First-principles data

We ran DFT-PBEsol on the band of the Ga-O stretch of OH bonded to Ga (the lower in wavenumber of 2 such; one mode per cell) at the reacting site before the step O-ZrCl3* + H2O → O-ZrCl2(OH)* + HCl (earlier: ZrCl4 binds at O-H and loses Cl as HCl) on amorphous InGaZnO4 with 6.9 OH per nm² (1.2 nm² cell) (remark: one small patch, and a learned potential made the glass; other bonds also changed, which the equation doesn't show) and found that its mean bond length ⟨r⟩ of the stretching bonds is 1.815 Å.